Calculated properties

formula	symmetry	system	theory	remark	result
NdP₂	P2₁/c, monoclinic	(101) surface plane	r2SCAN	-	surface energy γ 0.7 J/m²
Ti₅PtO₁₂	F222, orthorhombic	-	r²SCAN+U	-	formation energy from the elements -2.8 eV per atom
Al₄GaRhNi₄	R3m, rhombohedral	(112̄0) surface plane	r2SCAN	on (11−20), next to Ni and Rh	dissociative chemisorption energy of H₂ with fragments on neighbouring sites at the r²SCAN level -0.65 eV
Co₄ThCsGe₄	P4/mmm, tetragonal	-	r2SCAN	-	magnetization M 0.0 μ_B/atom
NbNa₂Si₄O₁₁	I4/m, tetragonal	-	r2SCAN	-	mass per unit volume 3.01 g/cm³; energy relative to competing phases 19 meV/atom; cohesion energy 6.08 eV per atom
Mo₂W₂Ta	R3̄m, rhombohedral	(112̄0) surface plane	r2SCAN	-	surface energy γ 3.2 J/m²
MgCO₃	Cmcm, orthorhombic	(100) surface plane	r²SCAN+rVV10	about 0.7 eV more on a face of like energy	semilocal IP 6.39 eV; EA (semi-local DFT) 1.39 eV
Ga₄La₃Na	Pmmn, orthorhombic	-	r²SCAN+rVV10	-	magnetization M 0.0 μ_B/atom
Cr₂SbO₆	P4₂/mnm, tetragonal	(101) surface plane	r2SCAN	-	WF 5.8 eV
NiWP	P6̄2m, hexagonal	-	r2SCAN	-	volume per atom 12 Å³ per atom
CuTlO₂	R3̄m, rhombohedral	-	r2SCAN	-	bulk modulus K 107 GPa
cubic Sn₂K₂O₃	-	-	the study of doping limits (r²SCAN, against HSE06's band edges)	-	p-type pinning level E_pin − E_VBM -1.12 eV; n-type doping limit below the conduction band minimum 0.22 eV
InNi₄Y	F4̄3m, cubic	(100) surface plane	RPBE	on (100), N next to Y, H to Ni and Y	RPBE energy barrier for dissociative chemisorption of NH₃(g) 0.07 eV; RPBE activation energy for NH₃* dissociation 0.84 eV; transition-state energy ETS for dissociative adsorption of NH₃ with the RPBE functional 0.07 eV
ordered LiY₇Sn₀.₅Si₇.₅	Pmm2, orthorhombic	-	r2SCAN	-	magnetization M 0.0 μ_B/atom
La4O4TeF2	I4/mmm	-	r2SCAN	-	magnetization M 0.0 μ_B/atom
Cu₂Ni₃Hf	R3m, rhombohedral	(0001) surface plane, spin-unpolarized	r2SCAN	-	surface energy γ 2.1 J/m²